CrSnGeO6 (No. 102), (100) facet, outermost layer 2 O, subsurface O
functional: r2SCAN+U
filled surface states above valence top: 0.31 eV
tensile surface stress averaged over directions: 1.6 N/m

BaAu2Se2 (No. 141), (110) facet, outermost layer half a layer of Au, subsurface BaSe2
functional: r2SCAN+rVV10
filled surface states above valence top: 0.28 eV
tensile surface stress averaged over directions: 1.0 N/m

Bi2Si2O7 (No. 12), (110) facet, outermost layer O, subsurface O and Bi
functional: r²SCAN
filled surface states above valence top: 0.18 eV
tensile surface stress averaged over directions: 1.9 N/m

BiMg2VO6 (Cmcm), (110) surface, ending in MgO over 2 O
functional: r²SCAN
filled surface states above valence top: 0.13 eV
tensile surface stress averaged over directions: 2.5 N/m

spinel MnFe2O4, (110) facet, outermost layer half a layer of Fe, subsurface O
functional: r2SCAN+U
filled surface states above valence top: 0.34 eV
tensile surface stress averaged over directions: 0.6 N/m

anti-Ruddlesden-Popper Ca4Sb2O, (101) facet, outermost layer half a layer of CaO, subsurface Ca
functional: r2SCAN+rVV10
filled surface states above valence top: 0.13 eV
tensile surface stress averaged over directions: -0.1 N/m

GaF3 (No. 167), (11-20) facet, outermost layer half a layer of F, subsurface half a layer of F and F
functional: r²SCAN
filled surface states above valence top: 1.84 eV
tensile surface stress averaged over directions: 0.0 N/m

NaNd2OsO6 (P21/c), (11-3) surface, ending in O over 2 O
functional: r²SCAN
remark: 4f levels left out
filled surface states above valence top: 0.57 eV
empty surface states below conduction bottom: 0.14 eV
tensile surface stress averaged over directions: 0.4 N/m

LaCuOTe (No. 129), (101) facet, outermost layer La, subsurface CuO
functional: r²SCAN
filled surface states above valence top: 0.21 eV
tensile surface stress averaged over directions: 0.2 N/m

K2BeF4 (No. 62), (010) facet, outermost layer F, subsurface K2BeF2
functional: r²SCAN
filled surface states above valence top: 0.47 eV
empty surface states below conduction bottom: 0.61 eV
tensile surface stress averaged over directions: -0.1 N/m

TlCuHfS3 (No. 63), (011) facet, outermost layer Cu, subsurface S
functional: r²SCAN
filled surface states above valence top: 0.36 eV
tensile surface stress averaged over directions: 0.1 N/m

Sr2NdBiO6 (No. 14), (11-3) facet, outermost layer O (out of 3 O), subsurface 2 O (out of 3 O) and O
functional: r²SCAN
remark: 4f levels left out
filled surface states above valence top: 0.89 eV
empty surface states below conduction bottom: 0.30 eV
tensile surface stress averaged over directions: 0.1 N/m